formula & symmetry & method & remark & net spin moment [Bohr magnetons per atom] \\
\hline
InKS$_{2}$ & R$\bar{3}$m & r2SCAN+rVV10 & - & 0.00 \\
CoF$_{6}$K$_{2}$Pd & P4/mmm & r2SCAN+U & - & 0.00 \\
PdI2Br & Cc & r2SCAN+rVV10 & - & 0.00 \\
FFe$_{6}$Li$_{7}$O$_{12}$ & R$\bar{3}$ & r2SCAN+U & - & 0.00 \\
MgSbZn & P$\bar{3}$m1 & DFT-HSE06 & - & 0.00 \\
Ir$_{4}$Li$_{3}$Rh$_{5}$ & Imm2 & DFT-PBE & - & 0.00 \\
LiAg2DyCl6 & R3 & r2SCAN+rVV10 & 4f moments left out & 0.00 \\
C$_{2}$H$_{9}$N$_{5}$Cl$_{2}$ & P2$_{1}$/c & r2SCAN+rVV10 & - & 0.00 \\
Hf$_{2}$S$_{3}$Se & P3m1 & DFT (LDA) & - & 0.00 \\
ilmenite IrMgO$_{3}$ & - & DFT-r2SCAN & the magnetic order is undecided & 0.20 \\
CuTl$_{2}$Tm$_{5}$ & I4/mcm & DFT-r2SCAN & 4f moments left out; the magnetic order is undecided & 0.13 \\
Au$_{2}$Gd$_{2}$InLa & P$\bar{3}$m1 & DFT-r2SCAN & - & 0.00 \\
AlCu$_{5}$Pt$_{4}$ & P4/m & DFT-r2SCAN & - & 0.00 \\
barium trisulfide & P$\bar{4}$2$_{1}$m & DFT-r2SCAN & - & 0.00 \\
EuO$_{8}$Sb$_{3}$ & C2 & DFT-r2SCAN & - & 0.50 \\
NaTe & P63/mmc & DFT-r2SCAN & - & 0.00 \\
Ni$_{9}$Ta$_{2}$Zn & I4/mmm & DFT-PBEsol & - & 0.00 \\
LiTe$_{2}$Y & P$\bar{3}$m1 & r2SCAN+rVV10 & - & 0.00 \\
vacancy-ordered double perovskite Rb2PdCl6 & Fm-3m & DFT-PBE & - & 0.00 \\
Al$_{2}$Co$_{4}$TaTi & P4/mmm & DFT-r2SCAN & - & 0.38 \\
monoclinic arsenic(III) telluride & - & DFT-PBE & - & 0.00 \\
Hg3Se2Cl2 & I213 & DFT-PBE & - & 0.00 \\
K2NaNi3O6 & C2/m & r2SCAN+U & - & 0.00 \\
Ni3Al2O8 & C2/m & r2SCAN+U & - & 0.15 \\